DFT results

r2SCAN+rVV10 gives a single Cu adatom at an A step (with a square microfacet) of Os(0001) a nearest-neighbor Os distance at the step foot of 2.53 Å, a QTAIM charge at the foot of the step of 0.13 e and a magnitude of the Hirshfeld spin moment at the step's foot of 0.00 Bohr magnetons.